Na4Ca2LaN2 [P-3m1], (0001)-oriented surface / r2SCAN+rVV10 / surface energy: 0.28 J/m²